First-principles data

tetragonal LaBi2O4I (P4/mmm, #123), at 300 K by r²SCAN -> median mean free path of heat-carrying phonons 16 nm, median group velocity v_g of the heat carriers 1.9 km/s, median τ of heat-carrying phonons 9.8 ps
LaCrRuO6 (P-1) by r2SCAN+U and HSE06 -> total (electronic + ionic) dielectric constant 23.4
Cu2ZnO4 (I41/a), at 600 K by r²SCAN -> intragranular κ_lat along the a axis (grain size 100 nm) 3.1 W/m·K, intragranular κ_lat along the b axis (grain size 100 nm) 3.1 W/m·K, c-axis κ_ph within one 100 nm crystallite 4.1 W/m·K
BaLaCuS3 (Pnma), at 300 K by r²SCAN -> intragranular κ_lat along the a axis (grain size 100 nm) 1.3 W/m·K, intragranular κ_lat along the b axis (grain size 100 nm) 1.8 W/m·K, c-axis κ_ph within one 100 nm crystallite 1.2 W/m·K